[HSE06-D3(BJ)//r²SCAN+rVV10 with a ωB97M-V cluster correction] (101) surface of α-cristobalite SiO₂ with 4.9 Q³ silanols per nm², reaction O-Zr(C5H5)(NMe2)(OH)* + H2O → O-Zr(C5H5)(OH)2* + HNMe2 (co-reactant's ligand exchange; following O-H* + ZrCp(NMe2)3 → O-Zr(C5H5)(NMe2)2* + HNMe2 and then O-Zr(C5H5)(NMe2)2* + H2O → O-Zr(C5H5)(NMe2)(OH)* + HNMe2; the grafted Zr is bonded to one O of the surface), simulation cell of area 1.63 nm² (remark: not checked against measurements): adsorption energy before reaction (negative if bound) = -0.71 eV, reaction energy (from the separated reactants to the separated products) = -0.55 eV, reaction energy (from the separated reactants to the adsorbed products, before desorption) = -1.41 eV, desorption energy of the gaseous product = 0.86 eV
[HSE06-D3(BJ)//r²SCAN+rVV10 with a ωB97M-V cluster correction] bromine-terminated silicon (111) with one Si-Br bond per top-layer atom, etch step (*Si)3SiBr + H2O(g) → (*Si)3Si(OH) + HBr(g) (H2O replacing Br), in-plane cell area of 1.15 nm² (remark: not checked against measurements): adsorption energy before reaction (negative if bound) = -0.14 eV, reaction energy (from the separated reactants to the separated products) = 0.18 eV, reaction energy (from the separated reactants to the adsorbed products, before desorption) = -0.13 eV, desorption energy of the gaseous product = 0.31 eV